DFT results

W on Ga's site near the interface of amorphous Al2O3 on β-Ga2O3(-201), 7.0 Å into the β-Ga2O3 from interface 1 by TASK (remark: one site in one model; shallow levels aren't counted) → stable charge with the Fermi level at the VBM of β-Ga2O3 3 e, stable charge with the Fermi level at the CBM of β-Ga2O3 0.00 e
an O vacancy near the interface of amorphous SiO2 on β-Ga2O3(010), 4.3 Å into the amorphous SiO2 from interface 1, at a site bonded to 2 Si by DFT (r2SCAN) (remark: one site in one model; shallow levels aren't counted; a nearby site is lower; a lower state of another sort isn't counted) → stable charge with the Fermi level at the VBM of β-Ga2O3 2 e, stable charge with the Fermi level at the CBM of β-Ga2O3 0.00 e